Within r2SCAN meta-GGA, an O atom (bonded to 2 In, 1 Ga and 1 Zn; to 1 In, 1 Ga and 1 Zn without the defect; 3.56 Å from the defect) at interstitial H (charge +1; as a hydroxyl; nearest metals Zn at 2.5 Å, Zn at 2.6 Å, In at 2.7 Å, Zn at 2.9 Å and Zn at 3.0 Å) in non-crystalline InGaZnO4 formed by cooling at 3 kelvin per picosecond (remark: such values missed their lab check; a learned potential made the glass) is found to have a ¹⁷O quadrupole coupling C_Q (eQV_zz/h) of 1.88 MHz and an asymmetry parameter η of the electric field gradient tensor of 0.27.